With r2SCAN, we obtain for LiIn<sub>5</sub>O<sub>8</sub> in F-43m, No. 216 a r2SCAN-BTE phonon thermal conductivity at 300 K, maximised over all directions of 11.72 W/(m K). With r2SCAN, we obtain for byströmite (magnesium antimonate) a r2SCAN-BTE phonon thermal conductivity at 300 K, maximised over all directions of 33.03 W/(m K) and a κ<sub>L</sub>/κ<sub>L</sub>,bulk for a grain size of 50 nm (r2SCAN, 300 K) of 35.9 %. With r2SCAN, we obtain for Mg2ZnO3 in P-3m1 a r2SCAN-BTE phonon thermal conductivity at 300 K, maximised over all directions of 14.34 W/(m K). Calculations on AgMg2AlTe4 in I-42m with r2SCAN+rVV10 yield a r2SCAN-BTE phonon thermal conductivity at 300 K, maximised over all directions of 2.72 W/(m K). Calculations on La3ScS6 in R-3 with r2SCAN+rVV10 yield a r2SCAN-BTE phonon thermal conductivity at 300 K, maximised over all directions of 3.04 W/(m K). Calculations on ordered Li<sub>2</sub>Ge<sub>1.5</sub>Si<sub>0.5</sub>O<sub>5</sub> in P1, No. 1 with r2SCAN yield a r2SCAN-BTE phonon thermal conductivity at 300 K, maximised over all directions of 11.33 W/(m K). With r2SCAN+rVV10, we obtain for NaCuSe<sub>2</sub> in Pnnm, No. 58 a r2SCAN-BTE phonon thermal conductivity at 300 K, maximised over all directions of 7.44 W/(m K). Calculations on MnIrO<sub>4</sub> in Cmmm, No. 65 (temperature: 300) with r2SCAN (remark: without scattering by electrons or spins; metallic, and in good metals electrons carry most of the heat; the lattice part leaves out scattering by electrons, so may be too high) yield a r2SCAN-BTE phonon thermal conductivity at 300 K, maximised over all directions of 61.00 W/(m K), an isotopically pure average lattice thermal conductivity at 300 K (r2SCAN, BTE) of 41.21 W/(m K), a κ<sub>ph</sub>,a (300 K, r2SCAN BTE) of 28.17 W/(m K), a phonon thermal conductivity along b at 300 K from r²SCAN Boltzmann transport calculations of 33.55 W/(m K) and a κ<sub>L</sub>,c(300 K) from DFT (r2SCAN) + phonon BTE of 61.00 W/(m K). With r2SCAN+rVV10, we obtain for SiTeS in P-1, No. 2 (temperature: 300) a r2SCAN-BTE phonon thermal conductivity at 300 K, maximised over all directions of 7.79 W/(m K), an isotopically pure average lattice thermal conductivity at 300 K (r2SCAN, BTE) of 3.45 W/(m K), a r2SCAN BTE 4ph share of heat-carrying phonon scattering at T = 300 K of 22.1 %, a Λ at κ<sub>cum</sub>/κ<sub>L</sub> = 0.5 (r2SCAN phonon BTE, 300 K) of 19.3 nm, a κ<sub>ph</sub>,a (300 K, r2SCAN BTE) of 2.71 W/(m K) and a phonon thermal conductivity along b at 300 K from r²SCAN Boltzmann transport calculations of 7.79 W/(m K). Calculations on Sr4SiP4 in P-43n with r2SCAN+rVV10 yield a r2SCAN-BTE phonon thermal conductivity at 300 K, maximised over all directions of 4.19 W/(m K). With r2SCAN, we obtain for Rb2W2O7 in P21/c a r2SCAN-BTE phonon thermal conductivity at 300 K, maximised over all directions of 3.83 W/(m K). With r2SCAN+rVV10, we obtain for CsHoTe<sub>2</sub> in P6<sub>3</sub>/mmc, No. 194 a r2SCAN-BTE phonon thermal conductivity at 300 K, maximised over all directions of 2.28 W/(m K). Calculations on ordered AlSb<sub>0.125</sub>As<sub>0.875</sub> in F-43m, No. 216 with r2SCAN yield a r2SCAN-BTE phonon thermal conductivity at 300 K, maximised over all directions of 57.05 W/(m K) and an increase in κ<sub>L</sub> from natural abundance to isotopically pure at 300 K in r2SCAN of 1.13 %. Calculations on Al<sub>2</sub>Si<sub>2</sub>O<sub>7</sub> in P2<sub>1</sub>/c, No. 14 with r2SCAN yield a r2SCAN-BTE phonon thermal conductivity at 300 K, maximised over all directions of 21.29 W/(m K). With r2SCAN+rVV10, we obtain for ordered Mg<sub>0.5</sub>Cd<sub>0.5</sub>Te<sub>0.75</sub>Se<sub>0.25</sub> in C2, No. 5 a r2SCAN-BTE phonon thermal conductivity at 300 K, maximised over all directions of 4.14 W/(m K). With r2SCAN+rVV10, we obtain for KPt<sub>2</sub>Se<sub>3</sub> in R-3m, No. 166 a r2SCAN-BTE phonon thermal conductivity at 300 K, maximised over all directions of 4.97 W/(m K). With r2SCAN+rVV10, we obtain for ordered Mg<sub>0.5</sub>Cd<sub>0.5</sub>S in Pmn2<sub>1</sub>, No. 31 a r2SCAN-BTE phonon thermal conductivity at 300 K, maximised over all directions of 9.76 W/(m K). Calculations on La<sub>3</sub>RhO<sub>6</sub> in R-3, No. 148 with r2SCAN yield a r2SCAN-BTE phonon thermal conductivity at 300 K, maximised over all directions of 6.18 W/(m K). With r2SCAN, we obtain for strontium samarium oxide in Fd-3m, No. 227 a r2SCAN-BTE phonon thermal conductivity at 300 K, maximised over all directions of 11.67 W/(m K) and an increase in κ<sub>L</sub> from natural abundance to isotopically pure at 300 K in r2SCAN of 1.82 %. Calculations on wurtz-stannite Cu<sub>2</sub>CdSiSe<sub>4</sub> with r2SCAN yield a r2SCAN-BTE phonon thermal conductivity at 300 K, maximised over all directions of 3.25 W/(m K). Calculations on NaBeAs in P6<sub>3</sub>/mmc, No. 194 with r2SCAN yield a r2SCAN-BTE phonon thermal conductivity at 300 K, maximised over all directions of 14.08 W/(m K) and an increase in κ<sub>L</sub> from natural abundance to isotopically pure at 300 K in r2SCAN of 0 %. With r2SCAN, we obtain for Cu<sub>2</sub>MgSiSe<sub>3</sub>S in Cm, No. 8 a r2SCAN-BTE phonon thermal conductivity at 300 K, maximised over all directions of 4.96 W/(m K). Calculations on RbScO<sub>2</sub> in P6<sub>3</sub>/mmc, No. 194 with r2SCAN yield a r2SCAN-BTE phonon thermal conductivity at 300 K, maximised over all directions of 10.00 W/(m K). Calculations on Ga<sub>2</sub>Al<sub>4</sub>O<sub>9</sub> in C2/m, No. 12 (temperature: 300, grain: 1) with r2SCAN yield a r2SCAN-BTE phonon thermal conductivity at 300 K, maximised over all directions of 22.27 W/(m K), an isotopically pure average lattice thermal conductivity at 300 K (r2SCAN, BTE) of 20.49 W/(m K), a r2SCAN BTE 4ph share of heat-carrying phonon scattering at T = 300 K of 2.5 %, a Λ at κ<sub>cum</sub>/κ<sub>L</sub> = 0.5 (r2SCAN phonon BTE, 300 K) of 115.5 nm, a κ<sub>ph</sub>,a (300 K, r2SCAN BTE) of 17.63 W/(m K) and a phonon thermal conductivity along b at 300 K from r²SCAN Boltzmann transport calculations of 22.27 W/(m K). Calculations on Ca<sub>4</sub>ZrN<sub>4</sub> in P-1, No. 2 with r2SCAN yield a r2SCAN-BTE phonon thermal conductivity at 300 K, maximised over all directions of 7.74 W/(m K). Calculations on Na<sub>2</sub>BaSi<sub>2</sub>O<sub>6</sub> in P2<sub>1</sub>, No. 4 with r2SCAN yield a r2SCAN-BTE phonon thermal conductivity at 300 K, maximised over all directions of 2.17 W/(m K). With r2SCAN, we obtain for β-gallium oxyhydroxide in Pmn2<sub>1</sub>, No. 31 a r2SCAN-BTE phonon thermal conductivity at 300 K, maximised over all directions of 17.11 W/(m K). With r2SCAN+rVV10, we obtain for Y2PbTe in R-3m (temperature: 300) (remark: without scattering by electrons; metallic, and in good metals electrons carry most of the heat; the lattice part leaves out scattering by electrons, so may be too high) a r2SCAN-BTE phonon thermal conductivity at 300 K, maximised over all directions of 8.97 W/(m K), an isotopically pure average lattice thermal conductivity at 300 K (r2SCAN, BTE) of 8.86 W/(m K), a κ<sub>ph</sub>,a (300 K, r2SCAN BTE) of 8.97 W/(m K), a phonon thermal conductivity along b at 300 K from r²SCAN Boltzmann transport calculations of 8.97 W/(m K) and a κ<sub>L</sub>,c(300 K) from DFT (r2SCAN) + phonon BTE of 8.11 W/(m K). Calculations on Lu<sub>2</sub>MoO<sub>6</sub> in C2/c, No. 15 with r2SCAN yield a r2SCAN-BTE phonon thermal conductivity at 300 K, maximised over all directions of 3.18 W/(m K). Calculations on BiRhSe in P213 with r2SCAN yield a r2SCAN-BTE phonon thermal conductivity at 300 K, maximised over all directions of 10.44 W/(m K). With r2SCAN+rVV10, we obtain for Y<sub>3</sub>GaO<sub>6</sub> in Cmc2<sub>1</sub>, No. 36 a r2SCAN-BTE phonon thermal conductivity at 300 K, maximised over all directions of 8.33 W/(m K). With r2SCAN, we obtain for FeSi-type ruthenium monosilicide in P2<sub>1</sub>3, No. 198 a r2SCAN-BTE phonon thermal conductivity at 300 K, maximised over all directions of 16.02 W/(m K) and an increase in κ<sub>L</sub> from natural abundance to isotopically pure at 300 K in r2SCAN of 4.2 %.